Compound	System	Functional	Remark	Magnetic moment of the beryllium atom, m(Be) [Bohr magnetons]	Separation of the beryllium atom from its closest neighbor [Å]
Be_W in a-Ta₄₀W₃₅Si₂₅	averaged over sites	r2SCAN	a learned potential made the glass	0	2.32